At the r²SCAN ΔSCF on r²SCAN+rVV10 geometries level, a surface Ru atom (bonded to 9 Ru, and to 2 C of the adsorbate; 0.2 Å above the adsorbate-free surface's top heavy atom) beside intact adsorbed CoCp(CO)2 on pristine Ru(0001) (coverage 0.99 × 10¹⁴ cm⁻²) (remark: its lab check passed, but had no case like this; at best metastable, as a reacted form is lower) shows a Ru 3d5/2 binding energy (referenced to the Fermi level, calibrated to one measured line) of 279.73 eV, a Ru 3d5/2 BE shift from the substrate signal of -0.26 eV, an initial-state term of ΔE_B(Ru 3d5/2) relative to the substrate line of -0.25 eV and a relaxation contribution to the Ru 3d5/2 chemical shift with respect to the substrate peak of -0.01 eV. At the RPBE ΔSCF on r²SCAN+rVV10 geometries level, a surface Ru atom (bonded to 6 Al and 4 Ru, and to N and Al of the adsorbate; 0.2 Å above the adsorbate-free surface's top heavy atom; one of 2 alike) beside intact adsorbed Al(NMe2)3 on clean RuAl(110) (coverage 1.00 × 10¹⁴ cm⁻²) (remark: its lab check passed, but had no case like this; its calibration, in a metal, may not carry over) shows a Ru 3d5/2 binding energy (referenced to the Fermi level, calibrated to one measured line) of 278.97 eV.